Computed values

r²SCAN run on orthorhombic Cr1 Li2 Na3 O4 (Pmn2_1, orthorhombic) finished: computed gap between occupied and unoccupied bands at the sampled k-points (may overestimate the band gap, reported as 0 below 0.1 eV) = 0.76 eV